Task: estimate the a mean-field microkinetic model on r2SCAN+rVV10//rev-vdW-DF2 (worse than guessing on published processes) result for Mo growth on Mo(111) by thermal ALD, half-cycle A: MoCl₄, half-cycle B: NH₃ (doses: 10 Pa for 2 s then 100 Pa for 10 s, with 5 s purges) (remark: this model missed its lab check; saturation is unsure, as dense layers rebuild the surface; no growth of Mo, with solid MoN favoured; that may be false, as this functional puts deposition too far uphill).
Answer: net growth per cycle (GPC) of Mo at 100 °C 0.00 atoms/nm² and net growth per cycle (GPC) of Mo at 200 °C 0.014 atoms/nm²